Calculated properties

near-interface Ge vacancy in SiO2/Si0.75Ge0.25(110) (Si0.75Ge0.25 pseudomorphic to Si), 2.6 Å into the Si0.75Ge0.25 from interface 2, at a site bonded to 4 Si | HISS (remark: one site in one model; includes a wider rearrangement of the stack; the defect moves or rebonds away from this site; not converged with the cell's size; the same calculation in HSE06 missed its lab check) | transition level above valence band of Si0.75Ge0.25 (0/-1) 0.92 eV